First-principles data

Y3Ru2Sn (P4/mmm) by r²SCAN → field gradient Vzz (Ru) 3.18 ×10²¹ V/m², field gradient's asymmetry (Ru) 0.00, quadrupole coupling size (Ru) 35.3 MHz, highest NQR line (Ru) 10.6 MHz, field gradient Vzz (Sn) -6.88 ×10²¹ V/m², field gradient's asymmetry (Sn) 0.00
Sc12Co5Al (Immm) by r²SCAN → field gradient Vzz (Al) 1.27 ×10²¹ V/m², field gradient's asymmetry (Al) 0.89, quadrupole coupling size (Al) 4.49 MHz, highest NQR line (Al) 1.21 MHz
Y4Se7S (P1) by r²SCAN → field gradient Vzz (S) -3.25 ×10²¹ V/m², field gradient's asymmetry (S) 0.42, quadrupole coupling size (S) 5.45 MHz, highest NQR line (S) 2.80 MHz
FrCmTe2 (R-3m) by r2SCAN+rVV10 → field gradient Vzz (Fr) -26.6 ×10²¹ V/m², field gradient's asymmetry (Fr) 0.00, field gradient Vzz (Te) -0.26 ×10²¹ V/m², field gradient's asymmetry (Te) 0.27
Ba2CdUS5 (Cmc21) by r2SCAN+rVV10 → field gradient Vzz (Cd) 16.1 ×10²¹ V/m², field gradient's asymmetry (Cd) 0.50
ScVO2(SeO3)2 (P21/c) by r²SCAN → field gradient Vzz (Sc) 3.01 ×10²¹ V/m², field gradient's asymmetry (Sc) 0.31, quadrupole coupling size (Sc) 16.0 MHz, highest NQR line (Sc) 3.40 MHz, field gradient Vzz (V) -6.51 ×10²¹ V/m², field gradient's asymmetry (V) 0.76
KLiSb2S4 (Cmcm) by r²SCAN → field gradient Vzz (K) 0.72 ×10²¹ V/m², field gradient's asymmetry (K) 0.80, quadrupole coupling size (K) 1.06 MHz, highest NQR line (K) 0.581 MHz, field gradient Vzz (Li) -0.103 ×10²¹ V/m², field gradient's asymmetry (Li) 0.74
HfNi2Cu (I4/mmm) by r²SCAN → field gradient Vzz (Hf) 0.52 ×10²¹ V/m², field gradient's asymmetry (Hf) 0.00, quadrupole coupling size (Hf) 42.3 MHz, highest NQR line (Hf) 9.06 MHz, field gradient Vzz (Ni) -0.05 ×10²¹ V/m², field gradient's asymmetry (Ni) 0.00